DFT results

At the PBE level, NbVO<sub>4</sub> in I-4m2 (treated as non-magnetic) (remark: doubtful: it includes the strain energy of another functional's geometry) shows an energy relative to the ferromagnetic start of 533.5 meV per V atom. At the LAK level, V<sub>2</sub>W<sub>2</sub>Se<sub>3</sub>Te<sub>5</sub> in P3m1 (AFM, alternating (0001) planes) (remark: doubtful: it includes the strain energy of another functional's geometry) shows an energy relative to the ferromagnetic start of 0.22 meV per V atom. According to PBE+D3(BJ), SnVS<sub>4</sub> in P3m1 (treated as non-magnetic) has an energy relative to the ferromagnetic start of 134.7 meV per V atom. At the r2SCAN+rVV10 level, VBaO<sub>2</sub>S in Pmm2 (AFM, alternating (010) planes) (remark: doubtful: it includes the strain energy of another functional's geometry) shows an energy relative to the ferromagnetic start of 32.51 meV per V atom. According to r2SCAN, TaVO<sub>4</sub> in I-4m2 (AFM, alternating (001) planes) (remark: doubtful: it includes the strain energy of another functional's geometry) has an energy relative to the ferromagnetic start of -0.61 meV per V atom. At the r2SCAN level, WVO4 in Cmmm (no spin) (remark: doubtful: it includes the strain energy of another functional's geometry) shows an energy relative to the ferromagnetic start of 539.3 meV per V atom. At the r2SCAN+rVV10 level, alpha-VSO<sub>5</sub> (AFM, alternating (100) planes) (remark: doubtful: it includes the strain energy of another functional's geometry) shows an energy relative to the ferromagnetic start of 3.10 meV per V atom. At the PBEsol level, VLiF<sub>5</sub> in C2/c (treated as non-magnetic) shows an energy relative to the ferromagnetic start of 226.7 meV per V atom.